Simulation summary

When Im-3m Fe(110) on P-6m2 WN(0001), fit 3 is calculated with r²SCAN+rVV10, the ideal work of separation is 5.97 J m⁻², the shortest interatomic distance across the interface is 2.41 Å and the V_CPD is -0.313 eV.
We ran r²SCAN+rVV10 on P4/nmm PbClF(001) on P42/mnm SnO2(110) and found that its ideal work of separation is 0.621 J m⁻², its shortest interatomic distance across the interface is 2.32 Å and its dipole potential step across the interface is -0.408 eV.
We ran r²SCAN+rVV10 on cubic LaSe(100) on tetragonal HfH2(101) and found that its ideal work of separation is 1.15 J m⁻², its shortest interatomic distance across the interface is 2.37 Å and its V_CPD is -1.52 eV.
When orthorhombic CaZrO3(100) on cubic La2Zr2O7(110) is calculated with r²SCAN+rVV10, the ideal work of separation is 1.06 J m⁻², the shortest interatomic distance across the interface is 2.15 Å and the dipole potential step across the interface is 0.308 eV.
When hexagonal Zn(0001) on cubic TiRu(110), coincidence cell 3 is calculated with r²SCAN+rVV10, the ideal work of separation is 2.99 J m⁻², the shortest interatomic distance across the interface is 2.53 Å and the V_CPD is -0.361 eV.
When Cmc21 Si2N2O(110) on P42/nmc HfO2(001) is calculated with r²SCAN+rVV10, the ideal work of separation is 2.77 J m⁻², the shortest interatomic distance across the interface is 1.66 Å and the dipole potential step across the interface is 0.429 eV.
We ran r²SCAN+rVV10 on cubic Pt(100) on trigonal Ti2O(01-11) and found that its ideal work of separation is 5.22 J m⁻², its shortest interatomic distance across the interface is 2.35 Å and its V_CPD is 2.21 eV.
When W(110) on a HfO2(111) (baddeleyite structure) substrate is calculated with r²SCAN+rVV10 (remark: this method failed a lab check: a work of adhesion's change between two substrates), the ideal work of separation is 1.75 J m⁻², the W_ad (capped at 2γ_metal) is 1.75 J m⁻² and the contact angle θ is 124 deg.
When cubic BP(110) on monoclinic Bi2O3(11-1) is calculated with r²SCAN+rVV10, the ideal work of separation is 0.886 J m⁻², the shortest interatomic distance across the interface is 1.42 Å and the dipole potential step across the interface is 1.70 eV.
When cubic SnTe(100) on cubic SrTiO3(100), coincidence cell 2 is calculated with r²SCAN+rVV10, the ideal work of separation is 0.601 J m⁻², the shortest interatomic distance across the interface is 2.08 Å and the dipole potential step across the interface is 1.76 eV.
We ran r²SCAN+rVV10 on I41/amd ScVO4(110) on Pmn21 Cu2HgSiS4(110) and found that its ideal work of separation is 0.407 J m⁻², its shortest interatomic distance across the interface is 2.09 Å and its dipole potential step across the interface is 0.289 eV.
When hexagonal Ba4Ta2O9(0001) on trigonal Ba5Ta4O15(0001) is calculated with r²SCAN+rVV10, the ideal work of separation is 1.16 J m⁻², the shortest interatomic distance across the interface is 2.53 Å and the dipole potential step across the interface is -1.78 eV.